formula  space group  theory  remark  mixing energy relative to Ca4Sb2Se and Ca4As2Se in the P-6m2 structure [meV per atom]
trigonal AsCa4SbSe  #156  DFT (PBE)  doubtful: it includes the strain energy of another functional's geometry  0.357